Computed values

Compound	Space group	Functional	Remark	Formation energy from the elements [eV/atom]	experimental value
MoP4	C2/c	PBEsol	-	-0.42	-
trigonal ordered Si0.5Ge0.5	P3m1	RPBE	doubtful: it includes the strain energy of another functional's geometry	0.05	-
cubic ordered Hf0.25Ti0.75N	Pm-3m	LDA	doubtful: it includes the strain energy of another functional's geometry	-2.42	-
triclinic In2ScGaAl4O12	P1	LDA	doubtful: it includes the strain energy of another functional's geometry	-2.91	-
monoclinic ordered Sb2Se0.5Te2.5	C2/m	PBE+D3(BJ)	-	-0.15	-
zinc blende GaP	F-43m	LDA	-	-0.39	formation enthalpy = -102 kJ/mol (cubic)
rhombohedral Pb3Si5	R3m	MACE-MPA-0 (machine-learned potential)	-	0.36	-
rhombohedral BiSbSeTe2	R3m	PBE+D3	-	-0.24	-